Computed values

crystal	symmetry	case	theory	result
AgZn2InTe4	I-4	temperature: 600, bands: hse06, carriers: electrons, doping: 19	AMSET without the carriers' screening of phonons (r2SCAN's bands fitted to HSE06's, with spin-orbit coupling)	AMSET electron drift mobility at T = 600 K 297 cm2/V·s; μ_e (AMSET, 600 K, second-best axis) 300 cm2/V·s; relative contribution of polar optical phonons to electron scattering in the pure crystal at 600 K 94 %; 1/τ_POP (electrons, pure crystal, 600 K) 41.3 per ps; electron mobility at n = 10¹⁹ cm⁻³ and 600 K (AMSET) 177 cm2/V·s; AMSET n-type conductivity at 600 K for n = 10¹⁹ cm⁻³ 284 S/cm
orthorhombic Li2GeS3	Cmc21, no. 36	-	AMSET without the carriers' screening of phonons (r2SCAN's bands fitted to HSE06's, with spin-orbit coupling)	AMSET electron drift mobility at T = 600 K 7 cm2/V·s; peak n-type thermoelectric power factor S²σ at 600 K from AMSET 5.0 μW/(cm K²); n-type Seebeck coefficient S (10¹⁹ cm⁻³, 600 K, AMSET) -432 uV/K; zT_max (n-type, 600 K, assumed κ_lat) 0.27; μ_e (AMSET, 600 K, second-best axis) 7 cm2/V·s; 1/τ_POP (electrons, pure crystal, 600 K) 237.8 per ps
orthorhombic MgSiAsP	I212121, no. 24	-	AMSET without the carriers' screening of phonons (r2SCAN's bands fitted to HSE06's, with spin-orbit coupling)	AMSET electron drift mobility at T = 600 K 106 cm2/V·s; peak n-type thermoelectric power factor S²σ at 600 K from AMSET 16.8 μW/(cm K²); n-type Seebeck coefficient S (10¹⁹ cm⁻³, 600 K, AMSET) -266 uV/K; zT_max (n-type, 600 K, assumed κ_lat) 0.46; μ_e (AMSET, 600 K, second-best axis) 106 cm2/V·s; 1/τ_POP (electrons, pure crystal, 600 K) 43.1 per ps
ZnInAsTe	R3m	-	AMSET without the carriers' screening of phonons (r2SCAN's bands fitted to HSE06's, with spin-orbit coupling)	AMSET electron drift mobility at T = 600 K 928 cm2/V·s; n-type Seebeck coefficient S (10¹⁹ cm⁻³, 600 K, AMSET) -95 uV/K; μ_e (AMSET, 600 K, second-best axis) 1046 cm2/V·s; 1/τ_POP (electrons, pure crystal, 600 K) 23.4 per ps; relative contribution of polar optical phonons to electron scattering in the pure crystal at 600 K 95 %; AMSET peak σS² along the most favourable axis divided by σS² along the least favourable axis at equal n-type doping and 600 K 1.4
Ag2BeSnS4	I-42m	-	AMSET without the carriers' screening of phonons (r2SCAN's bands fitted to HSE06's, with spin-orbit coupling)	AMSET electron drift mobility at T = 600 K 74 cm2/V·s; peak n-type thermoelectric power factor S²σ at 600 K from AMSET 4.7 μW/(cm K²); n-type Seebeck coefficient S (10¹⁹ cm⁻³, 600 K, AMSET) -216 uV/K; zT_max (n-type, 600 K, assumed κ_lat) 0.23; μ_e (AMSET, 600 K, second-best axis) 86 cm2/V·s; 1/τ_POP (electrons, pure crystal, 600 K) 83.2 per ps
MgZnS2	P-4m2	-	AMSET without the carriers' screening of phonons (r2SCAN's bands fitted to HSE06's, with spin-orbit coupling)	AMSET electron drift mobility at T = 600 K 55 cm2/V·s; peak n-type thermoelectric power factor S²σ at 600 K from AMSET 3.1 μW/(cm K²); n-type Seebeck coefficient S (10¹⁹ cm⁻³, 600 K, AMSET) -203 uV/K; zT_max (n-type, 600 K, assumed κ_lat) 0.16; μ_e (AMSET, 600 K, second-best axis) 55 cm2/V·s; 1/τ_POP (electrons, pure crystal, 600 K) 123.5 per ps
orthorhombic Cu2ZnGeSe2S2	Pmn21, no. 31	-	AMSET without the carriers' screening of phonons (r2SCAN's bands fitted to HSE06's, with spin-orbit coupling)	AMSET electron drift mobility at T = 600 K 207 cm2/V·s; peak n-type thermoelectric power factor S²σ at 600 K from AMSET 6.8 μW/(cm K²); n-type Seebeck coefficient S (10¹⁹ cm⁻³, 600 K, AMSET) -184 uV/K; zT_max (n-type, 600 K, assumed κ_lat) 0.33; μ_e (AMSET, 600 K, second-best axis) 214 cm2/V·s; 1/τ_POP (electrons, pure crystal, 600 K) 37.5 per ps
Tl2Cu2SnS4	Ibam	-	AMSET without the carriers' screening of phonons (r2SCAN's bands fitted to HSE06's, with spin-orbit coupling)	AMSET electron drift mobility at T = 600 K 12 cm2/V·s; peak n-type thermoelectric power factor S²σ at 600 K from AMSET 2.4 μW/(cm K²); n-type Seebeck coefficient S (10¹⁹ cm⁻³, 600 K, AMSET) -284 uV/K; zT_max (n-type, 600 K, assumed κ_lat) 0.13; μ_e (AMSET, 600 K, second-best axis) 11 cm2/V·s; 1/τ_POP (electrons, pure crystal, 600 K) 355.7 per ps
monoclinic SiBrCl2	C2/m, no. 12	-	AMSET without the carriers' screening of phonons (r2SCAN's bands fitted to HSE06's, with spin-orbit coupling)	AMSET electron drift mobility at T = 600 K 1 cm2/V·s; peak n-type thermoelectric power factor S²σ at 600 K from AMSET 0.7 μW/(cm K²); n-type Seebeck coefficient S (10¹⁹ cm⁻³, 600 K, AMSET) -452 uV/K; zT_max (n-type, 600 K, assumed κ_lat) 0.04; μ_e (AMSET, 600 K, second-best axis) 1 cm2/V·s; 1/τ_POP (electrons, pure crystal, 600 K) 350.8 per ps
Zn2TeS	Cm	-	AMSET without the carriers' screening of phonons (r2SCAN's bands fitted to HSE06's, with spin-orbit coupling)	AMSET electron drift mobility at T = 600 K 121 cm2/V·s; peak n-type thermoelectric power factor S²σ at 600 K from AMSET 4.6 μW/(cm K²); n-type Seebeck coefficient S (10¹⁹ cm⁻³, 600 K, AMSET) -176 uV/K; zT_max (n-type, 600 K, assumed κ_lat) 0.23; μ_e (AMSET, 600 K, second-best axis) 121 cm2/V·s; 1/τ_POP (electrons, pure crystal, 600 K) 73.6 per ps
monoclinic OsSbTe	P21/c, no. 14	-	AMSET without the carriers' screening of phonons (r2SCAN's bands fitted to HSE06's, with spin-orbit coupling)	AMSET electron drift mobility at T = 600 K 7 cm2/V·s; peak n-type thermoelectric power factor S²σ at 600 K from AMSET 16.6 μW/(cm K²); n-type Seebeck coefficient S (10¹⁹ cm⁻³, 600 K, AMSET) -475 uV/K; zT_max (n-type, 600 K, assumed κ_lat) 0.51; μ_e (AMSET, 600 K, second-best axis) 5 cm2/V·s; 1/τ_POP (electrons, pure crystal, 600 K) 108.4 per ps
BiGa2S4	P4/nnc	temperature: 600, bands: hse06, carriers: electrons, doping: 19	AMSET without the carriers' screening of phonons (r2SCAN's bands fitted to HSE06's, without spin-orbit coupling)	AMSET electron drift mobility at T = 600 K 1 cm2/V·s; μ_e (AMSET, 600 K, second-best axis) 1 cm2/V·s; relative contribution of polar optical phonons to electron scattering in the pure crystal at 600 K 92 %; 1/τ_POP (electrons, pure crystal, 600 K) 478.0 per ps; electron mobility at n = 10¹⁹ cm⁻³ and 600 K (AMSET) 1 cm2/V·s; AMSET n-type conductivity at 600 K for n = 10¹⁹ cm⁻³ 1 S/cm
tetragonal SrLa2Se4	I-42d, no. 122	-	AMSET without the carriers' screening of phonons (r2SCAN's bands fitted to HSE06's, with spin-orbit coupling)	AMSET electron drift mobility at T = 600 K 9 cm2/V·s; peak n-type thermoelectric power factor S²σ at 600 K from AMSET 10.7 μW/(cm K²); n-type Seebeck coefficient S (10¹⁹ cm⁻³, 600 K, AMSET) -370 uV/K; zT_max (n-type, 600 K, assumed κ_lat) 0.35; μ_e (AMSET, 600 K, second-best axis) 7 cm2/V·s; 1/τ_POP (electrons, pure crystal, 600 K) 248.6 per ps
cubic Tl3VSe4	I-43m, no. 217	-	AMSET without the carriers' screening of phonons (r2SCAN's bands fitted to HSE06's, with spin-orbit coupling)	AMSET electron drift mobility at T = 600 K 1 cm2/V·s; peak n-type thermoelectric power factor S²σ at 600 K from AMSET 7.0 μW/(cm K²); n-type Seebeck coefficient S (10¹⁹ cm⁻³, 600 K, AMSET) -588 uV/K; zT_max (n-type, 600 K, assumed κ_lat) 0.36; μ_e (AMSET, 600 K, second-best axis) 1 cm2/V·s; 1/τ_POP (electrons, pure crystal, 600 K) 586.9 per ps
monoclinic AgZnGaSe3	Cm, no. 8	-	AMSET without the carriers' screening of phonons (r2SCAN's bands fitted to HSE06's, with spin-orbit coupling)	AMSET electron drift mobility at T = 600 K 210 cm2/V·s; peak n-type thermoelectric power factor S²σ at 600 K from AMSET 5.2 μW/(cm K²); n-type Seebeck coefficient S (10¹⁹ cm⁻³, 600 K, AMSET) -150 uV/K; zT_max (n-type, 600 K, assumed κ_lat) 0.26; μ_e (AMSET, 600 K, second-best axis) 199 cm2/V·s; 1/τ_POP (electrons, pure crystal, 600 K) 54.9 per ps
monoclinic Ba2SnTe3	C2/m, no. 12	temperature: 600, bands: hse06, carriers: electrons, doping: 19	AMSET without the carriers' screening of phonons (r2SCAN's bands fitted to HSE06's, with spin-orbit coupling)	AMSET electron drift mobility at T = 600 K 13 cm2/V·s; μ_e (AMSET, 600 K, second-best axis) 13 cm2/V·s; relative contribution of polar optical phonons to electron scattering in the pure crystal at 600 K 97 %; 1/τ_POP (electrons, pure crystal, 600 K) 300.8 per ps; electron mobility at n = 10¹⁹ cm⁻³ and 600 K (AMSET) 13 cm2/V·s; AMSET n-type conductivity at 600 K for n = 10¹⁹ cm⁻³ 20 S/cm
trigonal InGeSe3	P-31m, no. 162	-	AMSET without the carriers' screening of phonons (r2SCAN's bands fitted to HSE06's, with spin-orbit coupling)	AMSET electron drift mobility at T = 600 K 136 cm2/V·s; peak n-type thermoelectric power factor S²σ at 600 K from AMSET 4.8 μW/(cm K²); n-type Seebeck coefficient S (10¹⁹ cm⁻³, 600 K, AMSET) -162 uV/K; zT_max (n-type, 600 K, assumed κ_lat) 0.23; μ_e (AMSET, 600 K, second-best axis) 155 cm2/V·s; 1/τ_POP (electrons, pure crystal, 600 K) 80.9 per ps
monoclinic SrGa2As2	P2/m, no. 10	-	AMSET without the carriers' screening of phonons (r2SCAN's bands fitted to HSE06's, with spin-orbit coupling)	AMSET electron drift mobility at T = 600 K 181 cm2/V·s; peak n-type thermoelectric power factor S²σ at 600 K from AMSET 21.2 μW/(cm K²); n-type Seebeck coefficient S (10¹⁹ cm⁻³, 600 K, AMSET) -219 uV/K; zT_max (n-type, 600 K, assumed κ_lat) 0.46; μ_e (AMSET, 600 K, second-best axis) 168 cm2/V·s; 1/τ_POP (electrons, pure crystal, 600 K) 45.4 per ps
HgCd3S4	P-43m	-	AMSET without the carriers' screening of phonons (r2SCAN's bands fitted to HSE06's, with spin-orbit coupling)	AMSET electron drift mobility at T = 600 K 82 cm2/V·s; peak n-type thermoelectric power factor S²σ at 600 K from AMSET 2.9 μW/(cm K²); n-type Seebeck coefficient S (10¹⁹ cm⁻³, 600 K, AMSET) -163 uV/K; zT_max (n-type, 600 K, assumed κ_lat) 0.15; μ_e (AMSET, 600 K, second-best axis) 82 cm2/V·s; 1/τ_POP (electrons, pure crystal, 600 K) 123.1 per ps
chalcopyrite LiGaTe2	I-42d	temperature: 600, carriers: electrons, doping: 19	AMSET, without screening, in r2SCAN with spin-orbit coupling	AMSET electron drift mobility at T = 600 K 10 cm2/V·s; n-type Seebeck coefficient S (10¹⁹ cm⁻³, 600 K, AMSET) -478 uV/K; peak n-type thermoelectric power factor S²σ at 600 K from AMSET 12.8 μW/(cm K²)
monoclinic Cu2HgSiSe2S2	C2, no. 5	temperature: 600, carriers: electrons, doping: 19	AMSET, without screening, in r2SCAN with spin-orbit coupling	AMSET electron drift mobility at T = 600 K 128 cm2/V·s; n-type Seebeck coefficient S (10¹⁹ cm⁻³, 600 K, AMSET) -162 uV/K; peak n-type thermoelectric power factor S²σ at 600 K from AMSET 4.1 μW/(cm K²)
tetragonal CdZn4Se4S	I-4, no. 82	temperature: 600, bands: hse06, carriers: electrons, doping: 19	AMSET without the carriers' screening of phonons (r2SCAN's bands fitted to HSE06's, with spin-orbit coupling)	AMSET electron drift mobility at T = 600 K 129 cm2/V·s; μ_e (AMSET, 600 K, second-best axis) 129 cm2/V·s; relative contribution of polar optical phonons to electron scattering in the pure crystal at 600 K 97 %; 1/τ_POP (electrons, pure crystal, 600 K) 84.1 per ps; electron mobility at n = 10¹⁹ cm⁻³ and 600 K (AMSET) 98 cm2/V·s; AMSET n-type conductivity at 600 K for n = 10¹⁹ cm⁻³ 157 S/cm
orthorhombic Ba4In2Te2Se5	Imm2, no. 44	temperature: 600, bands: hse06, carriers: electrons, doping: 19	AMSET without the carriers' screening of phonons (r2SCAN's bands fitted to HSE06's, with spin-orbit coupling)	AMSET electron drift mobility at T = 600 K 11 cm2/V·s; μ_e (AMSET, 600 K, second-best axis) 6 cm2/V·s; relative contribution of polar optical phonons to electron scattering in the pure crystal at 600 K 96 %; 1/τ_POP (electrons, pure crystal, 600 K) 364.5 per ps; electron mobility at n = 10¹⁹ cm⁻³ and 600 K (AMSET) 10 cm2/V·s; AMSET n-type conductivity at 600 K for n = 10¹⁹ cm⁻³ 16 S/cm
Bi2Se2S	Pnma	-	AMSET without the carriers' screening of phonons (r2SCAN's bands fitted to HSE06's, with spin-orbit coupling)	AMSET electron drift mobility at T = 600 K 14 cm2/V·s; peak n-type thermoelectric power factor S²σ at 600 K from AMSET 4.8 μW/(cm K²); n-type Seebeck coefficient S (10¹⁹ cm⁻³, 600 K, AMSET) -343 uV/K; zT_max (n-type, 600 K, assumed κ_lat) 0.26; μ_e (AMSET, 600 K, second-best axis) 12 cm2/V·s; 1/τ_POP (electrons, pure crystal, 600 K) 210.5 per ps